DFT results

1. Mn2Pt3Ni3 (Pmmm, #47): MACE-MPA-0 (machine-learned potential) Voigt–Reuss–Hill shear modulus 95.03 GPa, Young's modulus (Voigt–Reuss–Hill average) 247.0 GPa